Computed values

## Ti substituting for Ni at the Σ3 (112)[1-10] symmetric tilt grain boundary in CsCl-type NiAl, one solute atom per 0.80 nm²
GGA-PBEsol results
remark: not checked against measurements
minimum segregation energy over all sites, relative to a substitutional site in bulk NiAl (negative if bound): -0.67 eV